Calculated properties

We ran r2SCAN on orthorhombic intermetallic Co4Rh3Pt (Fmm2, orthorhombic) and found that its shear elastic modulus is 112 GPa and its Young's modulus is 290 GPa. We ran r2SCAN on a tetragonal Hg1201(102) slab (P4/mmm, tetragonal) and found that its surface energy is 0.71 J/m². We ran r2SCAN on monoclinic chromium carbide (Cr6C) (C2/m, monoclinic) and found that its volume is 11.6 Å³/atom. When BaCaPd2O5 (P-1) is calculated with r2SCAN, the formation enthalpy is -1.70 eV per atom.